| crystal | symmetry | case | method | remark | result |
|---|---|---|---|---|---|
| 4H-SiC | P63mc | Ir on Si's site, on the hexagonal site of Si, net spin 0 μB at charge +1 and 1 μB at charge 0 | HISS | - | mass-weighted displacement ΔQ between the charge states (+1/0) 0.67 amu^½ Å; largest displacement of an atom between the charge states (+1/0) 0.09 Å |
| wurtzite gallium nitride | P6₃mc, no. 186 | interstitial H atom, overall spin moment 1 μB when the defect charge is 0, 0 μB when it is -1 | HISS | one charge is never the lowest (negative U) | mass-weighted displacement ΔQ between the charge states (0/-1) 2.21 amu^½ Å; largest displacement of an atom between the charge states (0/-1) 0.25 Å |
| m-hafnium oxide | - | interstitial B atom, overall spin moment 0 μB when the defect charge is -1, 1 μB when it is -2 | r²SCAN | one charge is never the lowest (negative U) | mass-weighted displacement ΔQ between the charge states (-1/-2) 3.49 amu^½ Å; largest displacement of an atom between the charge states (-1/-2) 0.42 Å |
| β-silicon nitride | - | Ge atom occupying a Si lattice site, overall spin moment 1 μB when the defect charge is -1, 0 μB when it is -2 | HISS | one charge is never the lowest (negative U); it has rearranged away from the named sites | mass-weighted displacement ΔQ between the charge states (-1/-2) 13.70 amu^½ Å; largest displacement of an atom between the charge states (-1/-2) 1.55 Å |
| diamond cubic Si | Fd-3m | Bi on Si's site next to a vacancy of Si, net spin 2 μB at charge +1 and 1 μB at charge 0 | HSE | the spin is unsure; may be a broken-symmetry spin state | mass-weighted displacement ΔQ between the charge states (+1/0) 1.73 amu^½ Å; largest displacement of an atom between the charge states (+1/0) 0.17 Å |
| carbon | Fd3̄m, no. 227 | Hf substitutional, overall spin moment 0 μB when the defect charge is 0, 1 μB when it is -1 | HSE | - | mass-weighted displacement ΔQ between the charge states (0/-1) 5.89 amu^½ Å; largest displacement of an atom between the charge states (0/-1) 0.41 Å |
| diamond-cubic germanium | - | Sn-vacancy complex, overall spin moment 1 μB when the defect charge is -1, 0 μB when it is -2 | HISS | it has rearranged away from the named sites; depends on the cell's size | mass-weighted displacement ΔQ between the charge states (-1/-2) 0.88 amu^½ Å; largest displacement of an atom between the charge states (-1/-2) 0.03 Å |
| alpha-quartz silica | - | complex formed by an interstitial H atom and an As atom occupying a Si lattice site, M_tot = 1 μ_B at q = -1, M_tot = 0 μ_B at q = -2, metastable state at q = -1 | DD-r2SCAN | one charge is never the lowest (negative U); the pair isn't bound at some charges | mass-weighted displacement ΔQ between the charge states (-1/-2) 5.26 amu^½ Å; largest displacement of an atom between the charge states (-1/-2) 0.62 Å |